Computed values

HSE06 predicts that a film, in (111) orientation, of PdIn₂ (ca. 7 Å thick, outermost indium exchanged for aluminum) has a work function φ of 4.09 eV.
r2SCAN predicts that VCrFeSi(110) surface (F4̄3m) (8.0 Å thick) (remark: doubtful) has a work function φ of 4.63 eV.
SG4 predicts that a sheet of NiV2Se6 (C2/m) (1 layer) has a work function φ of 5.06 eV.
HSE06 gives the (001) surface of La2AsSe (I41/amd) (6.1 Å film) (remark: doubtful) a work function φ of 2.65 eV.
LDA predicts that RuRhAl₂(110) surface (Fm3̄m) (10.5 Å thick) has a work function φ of 5.00 eV.
LDA predicts that NaCl-type YS(001) surface (8.2 Å thick) (remark: doubtful) has a work function φ of 2.57 eV.
r2SCAN gives a (10-10) film of Y3Ni2CuAl3 (about 12 Å thick (on the ordered crystal's own axes)) a work function φ of 3.03 eV.
r2SCAN gives lacunar spinel V₄GaSe₈(001) surface (F4̄3m) (15.1 Å thick) a work function φ of 5.00 eV.